First-principles data

- triclinic SrCaB5O9Cl·H2O (space group P1), at 300 K: r2SCAN upper cut-off frequency enclosing 50% of the integrated spectral thermal conductivity κ(ω) 128 cm⁻¹, upper cut-off frequency enclosing 90% of the integrated spectral thermal conductivity κ(ω) 491 cm⁻¹
- beta-selenium dioxide, at 300 K: r2SCAN+rVV10 upper cut-off frequency enclosing 50% of the integrated spectral thermal conductivity κ(ω) 84 cm⁻¹